Task: estimate the MS1 result for HfZr3CN3 (Pmm2).
Answer: volume per atom 12.2 Å³ per atom

Q: What does HSE give for CsRbK2Cd4As4 (No. 12)?
A: The volume per atom is 32.3 Å³ per atom.

Task: estimate the DFT-LDA result for LuZrRu2 (No. 225).
Answer: volume per atom 16.7 Å³ per atom

Q: What does PET-MAD-S 1.6 (machine-learned potential) give for Ba2Cu3S5 (No. 65) (+1% isotropic strain within the (001) plane)?
A: The volume per atom is 24.2 Å³ per atom.